Q: What does PBEsol0+SOC give for As1 Lu1 O3 (R3m)?
A: The volume is 16 Å³/atom.

Q: What does DFT-PBEsol give for Br5 Cl1 Cr1 Cs2 (I4mm) (AFM, alternating (001) planes)?
A: The density of states within about 0.4 eV of the Fermi level is 0.937 states/eV per atom, the largest spin moment on one atom is 2.208 μB and the energy relative to the ferromagnetic start is 10.20 meV per Cr atom.

Task: estimate the DFT-HSE06 result for ordered ZnS0.25Se0.75 (Amm2) (uniaxial [010] strain of -0.5%).
Answer: theoretical smallest direct gap 2.544 eV

Q: What does PET-OMat-S (machine-learned potential) give for Ni1 Sn5 U1 (P4/mmm)?
A: The bulk modulus is 65 GPa.

Q: What does DFT-PBEsol give for Mn8Sn (I4/mmm)?
A: The volume is 11 Å³/atom.

Q: What does DFT-HSE06 give for Mg3Cd2HgSe6 (P3m1) (at 4 GPa)?
A: The change in volume is -6.714 %.

Q: What does DFT-PBEsol give for Mn1 V4 (I4/m)?
A: The lowest optical phonon at the zone centre (negative if imaginary) is 209.0 cm⁻¹.

Q: What does DFT-PBEsol give for Ga1 Mg3 Y4 (P4/mmm)?
A: The reflectance at 589 nm is 55.63 %, the refractive index at 589 nm is 2.652, the extinction coefficient at 589 nm is 3.251, the refractive index at 193 nm is 0.815 and the extinction coefficient at 193 nm is 2.153.